| formula | space group | case | method | work function [eV] |
|---|---|---|---|---|
| TiVO4 | I-4m2 | (100) surface, 5.7 Å film | LDA | 4.99 |
| rhombohedral AlIr (11-20) | No. 166 | slab thickness = 7.0 Å | LDA | 4.68 |